First-principles data

Q: What does r²SCAN+rVV10 give for the (01-18) face of PbSn2GeTe4 in R3m?
A: The surface formation energy is 0.3 J/m2.

Q: What does DD-r²SCANH with spin-orbit coupling give for SnSiS4 in I-4?
A: The theoretical band gap is 4.0 eV.

Task: estimate the r²SCAN+rVV10 result for Ta2RuOs in Fm-3m (remark: the magnetic order is undecided).
Answer: total magnetic moment per atom 0.2 μ_B/atom

Q: What does r2SCAN meta-GGA give for TiTaO3(PO4) in Pc?
A: The volumetric mass density is 5.42 g/cm^3 and the energy of cohesion is 6.50 eV per atom.

Task: estimate the r²SCANh result for Ca4TiN4 in P-1.
Answer: total magnetic moment per atom 0.0 μ_B/atom

Q: What does r²SCAN+rVV10 give for Zr5Bi3S in P63/mcm?
A: The volumetric mass density is 9.40 g/cm^3, the formation energy with respect to competing phases is 3 meV/atom, the energy of cohesion is 5.32 eV per atom and the DOS at the Fermi level is 0.46 per eV per atom.

Q: What does HSE06 hybrid DFT give for Na3CuTe2 in I4132?
A: The theoretical direct gap E_g^dir is 3.03 eV.

Q: What does r2SCAN meta-GGA give for the (100) face of Ga2AlP3 in Cmc21?
A: The ionization energy is 5.8 eV.

Task: estimate the r2SCAN meta-GGA result for BaPdSe2 in Cmcm.
Answer: theoretical band gap 0.3 eV

Task: estimate the r2SCAN meta-GGA result for Sc2TaC2Br in P63/mmc.
Answer: B_0 135 GPa

Task: estimate the r2SCAN meta-GGA result for ordered Ba2Sn0.5Ge0.5 in P21/m.
Answer: theoretical direct gap E_g^dir 0.21 eV

Task: estimate the r²SCAN+rVV10 result for the (01-12) face of Ge11MoTe8Se4 in P3m1.
Answer: surface formation energy 0.4 J/m2

Task: estimate the r²SCAN+rVV10 result for the (110) face of Ge3AsTe4 in Imm2.
Answer: surface formation energy 0.3 J/m2

Task: estimate the r²SCAN+rVV10 result for the (110) surface of PbSn3O8 in C2/c.
Answer: ionisation potential from a semi-local functional 7.67 eV and electron affinity E_ea calculated with a semilocal XC functional 6.47 eV

Task: estimate the r2SCAN meta-GGA result for Li2Tl2GeS4 in C222.
Answer: formation energy from the elements -0.8 eV per atom

Q: What does r2SCAN meta-GGA give for RbSc2Hf5N8 in R-3m?
A: The total magnetic moment per atom is 0.0 μ_B/atom.